{"compound": "tetragonal palladium(II) selenide (110)/monoclinic HgCdO2(11-1) interface", "method": "r²SCAN+rVV10", "ideal work of separation [J/m2]": 0.33, "minimum atom–atom distance between film and substrate [Å]": 1.84, "interface dipole Δ [eV]": 0.56}
{"compound": "yttrium dicarbide in contact with Cd2SeTe(001)", "method": "DFT-r2SCAN", "specific interface energy γ_i [J/m2]": -1.26}
{"compound": "N substituting for C at the SiO2/4H-SiC(0001) interface", "system": "1.74×10¹⁴ per cm²", "method": "DFT-HSE06", "remark": "a nearly equal site gives another shift; a lone dopant may differ; an idealized interface; this method failed its lab check", "ΔE(X_C, 4H-SiC bulk) vs. main interface site [eV]": 0.10, "ΔE(X_C, layer 2 of 4H-SiC), referenced to the main interface site [eV]": 0.00}
{"compound": "cubic ZrIr3(111)/trigonal selenium(10-10) interface", "method": "r²SCAN+rVV10", "remark": "this method failed a lab check: work of separation", "ideal work of separation [J/m2]": 2.94}
{"compound": "interface between molybdenum(110) and gallium oxide (01−12) (corundum type)", "method": "r²SCAN+rVV10", "remark": "the interface didn't stay intact", "equilibrium interface separation d_eq [Å]": 1.34}
{"compound": "ErZn12 in contact with aluminum nitride (0001)", "method": "r²SCAN with HSE06 band edges", "remark": "this method failed its lab check; 4f levels left out", "n-type barrier height [eV]": 2.24, "p-type barrier height [eV]": 3.37}
{"compound": "crystalline HfNb/a-HfO2, with 7 interfacial O atoms per nm²", "method": "DFT-r2SCAN", "remark": "a learned potential made the glass; this method failed its lab check", "effective work function (EWF) [eV]": 3.710}
{"compound": "Te in place of P at the interface of Au(001) on InP(001)", "system": "1.43×10¹⁴ per cm²", "method": "DFT-HSE06", "remark": "a lone dopant may differ; an idealized interface; the same calculation in r2SCAN failed its lab check on Si and Ge", "n-type SBH [eV]": 0.11, "p-type SBH [eV]": 1.24}